Calculated properties

formula, method, isotropic part of the ¹³C hyperfine tensor at C1 [MHz], nuclear spin memories per defect, T2* [µs]
"NV⁻ in diamond with back Si at (+1.5, +1.5, 0)% strain, 2.4% ¹³C and 4.7% ²⁹Si", "PBE (216 sites) and PyCCE", 119, 0.866, 0.569